According to DFT (r2SCAN), hexagonal ScBeGe (P6_3/mmc) has a heat of formation of -0.65 eV/atom.
At the DFT (r2SCAN) level, Li2CuS2 (P-4m2) shows a volume per atom of 15.9 Å³/atom.
According to G0W0@HSE06, FeSbO4 (I41md) (start: HSE06) has a HSE06+G0W0 band gap of 3.47 eV, a minimum spin-conserving direct band gap (HSE06+G0W0) of 3.88 eV, an energy separation between spin-up and spin-down conduction band minima from one-shot GW on HSE06 of 0.00 eV and an exchange splitting of the valence band maximum from G0W0 on top of HSE06 of 0.00 eV.
According to DFT (r2SCAN), RbTiSe2 (R-3m) has a heat of formation of -1.38 eV/atom.
At the DFT (r2SCAN) level, orthorhombic YCoB2 (Pnma) (treated as non-magnetic) shows a volume per atom of 11.4 Å³/atom.
According to DFT (r2SCAN), ScMoTcRu (F-43m) has a volume per atom of 15.4 Å³/atom.
According to hybrid DFT (HSE06), monoclinic Mg2H3(BH4) (C2) has a calculated minimum direct band gap of 5.19 eV.
At the DFT-PBE level, rhombohedral ScGa(BO3)2 (R-3) shows a heat of formation of -2.55 eV/atom.
At the r²SCAN+rVV10 level, monoclinic Cs3Zn4Sb5O18 (C2/m) shows a magnetic moment per atom of 0.00 μB/atom.
At the a test of r²SCAN's magnetic order (no splitting calculated) level, monoclinic CsCr5S8 (C2/m) shows a mean altermagnetic spin-splitting energy calculated with the HSE06 hybrid functional of 0.000 eV.
At the DFT-PBE level, W2O5F (P4/mmm) shows a density of 6.76 g cm⁻³, an energy relative to competing phases of -4 meV atom⁻¹, a cohesive energy per atom of 6.46 eV/atom and a density of states at the Fermi level of 0.24 per eV per atom.
According to r²SCAN+rVV10, orthorhombic FrCuNpTe3 (Cmmm) has a bulk modulus K of 26 GPa.
At the DFT (r2SCAN) level, NaYSF2 (P4mm) shows a density of 3.39 g cm⁻³ and a cohesive energy per atom of 5.16 eV/atom.
According to DD-RSH-CAM with spin-orbit coupling, rhombohedral LiAcTeF2 (R3m) has a calculated electronic band gap of 4.57 eV.
At the DFT (r2SCAN) level, orthorhombic Tl5Zn2F13 (Cmmm) shows a volume per atom of 14.7 Å³/atom.
According to DFT (r2SCAN), tetragonal NbReO4 (I4_1md) has a maximum magnetic moment on an individual atom of 0.61 μB, a Js of 0.00 T and a ferromagnetic stabilization energy relative to the lowest competing magnetic order of -45 meV per magnetic atom.